Compound  Space group  Functional  Result
Ag1 Nb3  P4/mmm  r²SCAN+rVV10  D_calc 9.05 g/cm³; ΔE vs. competing phases 173 meV/atom; E_coh 5.70 eV per atom; DOS at EF 0.81 per eV per atom
Mo2Ga2C  P63/mmc  r²SCAN  D_calc 7.89 g/cm³; ΔE vs. competing phases 22 meV/atom; E_coh 5.06 eV per atom; DOS at EF 0.35 per eV per atom
La2 Si3 Zn5  P4mm  GGA-PBEsol  D_calc 6.33 g/cm³; ΔE vs. competing phases 2 meV/atom; DOS at EF 0.22 per eV per atom
TiOSe  I4/m  r²SCAN+rVV10  D_calc 4.88 g/cm³; ΔE vs. competing phases 100 meV/atom; E_coh 5.73 eV per atom; DOS at EF 0.10 per eV per atom
Ba13 O12  I4/m  optB86b-vdW  D_calc 5.98 g/cm³; ΔE vs. competing phases 19 meV/atom; DOS at EF 0.17 per eV per atom
CdIn2SiN4  Pmn21  r²SCAN  D_calc 6.48 g/cm³; ΔE vs. competing phases 16 meV/atom; E_coh 4.12 eV per atom
Nb1 O3 Rb1  R3m  r²SCAN  D_calc 5.48 g/cm³; ΔE vs. competing phases 28 meV/atom; E_coh 5.84 eV per atom
O6 Rh1 Sc1 Sr3  R-3c  r²SCAN  D_calc 5.64 g/cm³; ΔE vs. competing phases -54 meV/atom; E_coh 5.73 eV per atom